Computed values

- Mn3Co6Ga2Sn in P-3m1: RPBE (remark: doubtful: the average over energy may be far from the value at the Fermi level itself, and can even change the other way) spin polarization near the Fermi level 58.57 %
- MnFeCo2 in P2/m: GGA-PBE spin polarization near the Fermi level -8.10 %, largest local spin magnetic moment μ_spin 2.584 μ_B
- Gd2Au2GaP in P-6m2: r²SCAN (remark: doubtful) spin polarization near the Fermi level 49.35 %
- Sn2WCrS8, sheet, +4.5% biaxial strain in its plane: optB86b-vdW spin polarization near the Fermi level 1.23 %, largest local spin magnetic moment μ_spin 1.362 μ_B
- MnSe in P6_3/mmc: GGA-PBEsol (remark: not the ground state) spin polarization near the Fermi level -10.85 %, largest local spin magnetic moment μ_spin 3.452 μ_B
- YNi3 in Pm-3m: r2SCAN+rVV10 (remark: doubtful) spin polarization near the Fermi level -70.71 %
- Pb2CrN2 in I4/mmm: rev-vdW-DF2 (remark: doubtful) spin polarization near the Fermi level 85.62 %
- Ba2TiRuO6 in Fm-3m: GGA-PBE (remark: doubtful) spin polarization near the Fermi level -85.81 %
- Fe3CoMnNi in P4mm, +1.2% shear strain between [001] and [110]: DFT-LDA spin polarization near the Fermi level 2.78 %, largest local spin magnetic moment μ_spin 1.500 μ_B, strain energy per atom 0.903 meV per atom, shear stress τ 2.460 GPa
- NbV2O6 in P-3m1, on the lattice of NbZr2O6: PBE+U spin polarization near the Fermi level 81.76 %, largest local spin magnetic moment μ_spin 1.847 μ_B
- Li4MnCo3O8 in R-3m, -1% biaxial strain in the (0001) plane: GGA-PBEsol (remark: doubtful: the average over energy may be far from the value at the Fermi level itself, and can even change the other way) spin polarization near the Fermi level -64.25 %
- VMn2Al in P4/mmm: GGA-PBE (remark: doubtful: the average over energy may be far from the value at the Fermi level itself, and can even change the other way) spin polarization near the Fermi level -69.30 %
- spinel Co2SiO4, +3% biaxial strain in the (001) plane: GGA-PBE spin polarization near the Fermi level -99.39 %, largest local spin magnetic moment μ_spin 2.534 μ_B, strain energy per atom 15.54 meV per atom [experiment: unstrained Co2SiO4 (olivine, Pnma): ordered moment 3.37 μB (single crystal, for Co, 2.5 K, Co2 site (x,1/4,z), total moment, single-crystal neutron diffraction)]
- TiYAl2O6 in P-3m1: r²SCAN spin polarization near the Fermi level 100 %, largest local spin magnetic moment μ_spin 0.915 μ_B
- Ca2TiVO6 in P4/mmm, at 1.5 GPa: r²SCAN spin polarization near the Fermi level 99.52 %
- ZrVN2 in P4/mmm: r²SCAN (remark: doubtful) spin polarization near the Fermi level 49.99 %, largest local spin magnetic moment μ_spin 1.786 μ_B